| formula | symmetry | case | method | remark | mean electron mass [electron masses] |
|---|---|---|---|---|---|
| CoLiOSe | R3m, rhombohedral | P = 6 GPa | PBEsol | - | 1.82 |
| CdMg<sub>2</sub>Ge<sub>3</sub>O<sub>6</sub> | Cm, monoclinic | - | rSCAN | - | 0.52 |
| WMoS3Te | P3m1 | - | LDA | - | 0.56 |
| LiBF<sub>4</sub> | Cmcm, orthorhombic | - | PBEsol | - | 0.71 |
| ZrS<sub>2</sub> | P-3m1, trigonal | (0001) in-plane biaxial strain of -1.5%, no out-of-plane cell relaxation | PBE+D3(BJ) | - | 0.49 |
| Ti<sub>2</sub>ZrGeO<sub>8</sub> | P2, monoclinic | - | GLLB-SC | - | 1.62 |
| In<sub>3</sub>SbS<sub>2</sub>Se<sub>4</sub> | Cm, monoclinic | ε_[100] = +0.5%, uniaxial | PBE+D3(BJ) | doubtful | 0.13 |
| Al<sub>2</sub>BiLaO<sub>6</sub> | I-42m, tetragonal | ε_[100] = +1.5%, uniaxial | r2SCAN | - | 0.31 |
| NiRbF<sub>3</sub> | Pm-3m, cubic | - | LDA | - | 2.21 |
| MgTe | Fm-3m | - | PBE | - | 0.21 |
| SnTiSr<sub>2</sub>O<sub>6</sub> | P4/mmm, tetragonal | - | r2SCAN | doubtful | 0.70 |
| ordered Cs<sub>0.5</sub>Rb<sub>0.5</sub>MgI<sub>3</sub> | P-6m2, hexagonal | - | LDA | - | 0.48 |
| ordered NaTa<sub>0.5</sub>Nb<sub>0.5</sub>O<sub>3</sub> | R3, rhombohedral | - | revPBE | - | 0.62 |
| ordered Zr<sub>0.8</sub>Ti<sub>0.2</sub>O<sub>2</sub> | R-3m, rhombohedral | - | r2SCAN | - | 3.23 |
| β-HgCu<sub>2</sub>I<sub>4</sub> | I-42m, tetragonal | (100) biaxial strain, ε = +2.4% | GFN1-xTB (tight binding) | - | 0.25 |
| ordered Sn<sub>0.2</sub>Si<sub>0.8</sub>C | Imm2, orthorhombic | (001) in-plane biaxial strain of +1%, no out-of-plane cell relaxation | GFN1-xTB (tight binding) | doubtful | 0.46 |